Computed values

At the PBEsol level, InGa$_{6}$N$_{7}$ (R3) shows a theoretical lowest direct band-gap energy E$_{dir}$ of 1.275 eV.

At the r²SCAN level, CrPt12Zn3 (P4/mmm) shows a formation energy from the elements of -0.37 eV/atom.

At the WC level, BaLuTe$_{2}$Br (P4/mmm) (remark: without LO-TO splitting) shows a highest optical phonon frequency at Γ of 226 1/cm.

According to B3PW91, LiNdSe$_{2}$ (R-3m) has a total magnetic moment per atom of 0.75 μB per atom.

According to PBEsol+D3, Au$_{2}$InBi (P4/mmm) (under uniaxial strain of -2.25% in the [100] direction) (remark: doubtful) has a Fermi-surface average of v$_{F}$ of 9.789 10⁵ m/s.

According to PET-OMat-S (machine-learned potential), Pb$_{2}$CGe (R3m) (under uniaxial strain of +1.5% in the [0001] direction) has a mean atomic volume of 26.2 Å³ per atom.

According to EAM (force field), CoAg$_{6}$Cu$_{5}$ (Immm) (remark: without LO-TO splitting) has a highest optical phonon frequency at Γ of 213 1/cm.

According to PET-MAD-S 1.6 (machine-learned potential), Hf2NbMo3 (R-3m) (remark: without LO-TO splitting) has a highest optical phonon frequency at Γ of 286 1/cm.

According to r²SCAN, CsNbO3 (P4mm) (remark: doubtful) has a direction-averaged hole mass m$_{h}$ (harmonic mean) of 1.589 m0.

According to PBEsol, rock-salt InN has an incompressibility of 179 GPa. When InN (Fm-3m) is measured, the bulk modulus is 163 GPa (rock-salt, high-pressure phase, zero-pressure value, energy-dispersive XRD).

At the HSE06 level, Al$_{10}$N$_{8}$AsP (C222) shows a theoretical energy gap of 0.00 eV.

According to r²SCAN, CN (F-43m) has a mean atomic volume of 6.3 Å³ per atom.